Calculated properties

hydrogen interstitial defect in a-Ga-Zn-O, Ga/Zn = 2/1, averaged over samples by HSE06 (relaxed in HSE06) (remark: a learned potential made the glass; not checked against measurements; the RPA puts such levels lower in energy) -> transition level below conduction band (+1/-1, between each charge's most stable site, counting only the hydride at -1) -0.17 eV, transition level below conduction band (+1/-1, between each charge's most stable site) -0.05 eV
clean anatase TiO₂(101), Cl atom (bonded to Mo) of intact adsorbed MoO2Cl2, at a coverage of 0.86/nm² by PBEsol ΔSCF on r2SCAN+rVV10 geometries (remark: not checked against measurements; partly dissociated, with a bond stretched by over 18%) -> core-level Cl 2p3/2 binding-energy shift (relative to Cl bonded to Mo in gaseous MoO2Cl2) -2.18 eV
(1̄11)-oriented monoclinic ZrO₂ after surface hydroxylation (4.5 × 10¹⁴ OH/cm² in bridging sites), Mo atom (in ClMoO2; bonded to 2 O and Cl, and to 2 O of the surface) of the adsorbed product of the step O-H* + MoO2Cl2 → O-MoO2Cl* + HCl, at a coverage of 0.75/nm² by PBEsol ΔSCF on r2SCAN+rVV10 geometries (remark: its lab check passed, but had no case like this; its calibration, in a metal, may not carry over; the product may have lower forms; less sure, as electrons probably drifted into a level that the hole pulls down; functionals disagree widely; less sure for a transition metal in a compound) -> core-level Mo 3d5/2 binding energy (from the vacuum level of the adsorbate-free surface, calibrated to one measured line) 236.80 eV
CuAu (P4/mmm), anti-phase boundary on the (100) plane, displacement vector 1/2[011] by r²SCAN (remark: this method missed its lab check) -> fault energy 78.1 mJ/m²